Computed values

trigonal Y2Tl2SSe3 in P3m1 | DFT-PBEsol | lowest Γ-point phonon frequency excluding acoustic modes (imaginary reported as negative): 34.94 cm^-1 | average high-frequency dielectric constant: 8.400 | polarization-averaged long-wavelength refractive index: 2.898 | signed birefringence (n_ε − n_ω): 0.149
tetragonal BeZn3Te4 in P-4m2 | DFT (r2SCAN) | lowest Γ-point phonon frequency excluding acoustic modes (imaginary reported as negative): 51.41 cm^-1 | average high-frequency dielectric constant: 7.586 | polarization-averaged long-wavelength refractive index: 2.754
triclinic HgTlAlSeTe3 in P1 | DFT-PBEsol | lowest Γ-point phonon frequency excluding acoustic modes (imaginary reported as negative): 35.83 cm^-1
monoclinic Al3Ga2Sb2As3 in Cm | PET-OMAD-S (machine-learned potential) | lowest Γ-point phonon frequency excluding acoustic modes (imaginary reported as negative): 52.45 cm^-1
tetragonal MoGeP in P4/nmm | PET-MAD-S 1.6 (machine-learned potential) | lowest Γ-point phonon frequency excluding acoustic modes (imaginary reported as negative): 128.3 cm^-1
hexagonal Cu3Sn in P63/mmc, +1.5% biaxial strain in the (11-20) plane | DFT (r2SCAN) | lowest Γ-point phonon frequency excluding acoustic modes (imaginary reported as negative): 86.67 cm^-1
trigonal SrCaNCl in P-3m1 | DFT (LDA) | lowest Γ-point phonon frequency excluding acoustic modes (imaginary reported as negative): 58.51 cm^-1
FeTe in P63/mmc | DFT-PBEsol | lowest Γ-point phonon frequency excluding acoustic modes (imaginary reported as negative): 140.5 cm^-1
bixbyite-type alumina | hybrid DFT (HSE06) | lowest Γ-point phonon frequency excluding acoustic modes (imaginary reported as negative): 247.3 cm^-1
rhombohedral Ge3Si5 in R3m | Tersoff (force field) | lowest Γ-point phonon frequency excluding acoustic modes (imaginary reported as negative): 78.86 cm^-1
orthorhombic LiRhF4 in Cmmm | rVV10 | lowest Γ-point phonon frequency excluding acoustic modes (imaginary reported as negative): 51.60 cm^-1
Sr2Au4ZnAgAl4 in C2/m | DFT (r2SCAN) | lowest Γ-point phonon frequency excluding acoustic modes (imaginary reported as negative): 46.30 cm^-1
rhombohedral HfCoNiSi3 in R3m | PET-OMAD-S (machine-learned potential) | lowest Γ-point phonon frequency excluding acoustic modes (imaginary reported as negative): 111.8 cm^-1
rhombohedral GdScO2 in R-3m | MACE-MPA-0 (machine-learned potential) | lowest Γ-point phonon frequency excluding acoustic modes (imaginary reported as negative): 120.2 cm^-1
orthorhombic Pb2GeSSe2 in Imm2, on the lattice of Pb2SnSSe2 | SevenNet-l3i5 (machine-learned potential) | lowest Γ-point phonon frequency excluding acoustic modes (imaginary reported as negative): -112.7 cm^-1
RbNaZn2P2 in P-3m1 | PET-OMat-S (machine-learned potential) | lowest Γ-point phonon frequency excluding acoustic modes (imaginary reported as negative): 57.89 cm^-1 | lattice thermal conductivity (κ_xx + κ_yy + κ_zz)/3 at room temperature: 2.734 W/(m·K) | lattice contribution to the thermal conductivity normal to the c axis at room temperature: 3.699 W/(m·K) | c-axis κ_lat at room temperature: 0.802 W/(m·K) | direction-averaged lattice contribution to the thermal conductivity at room temperature with every element isotopically pure: 2.786 W/(m·K)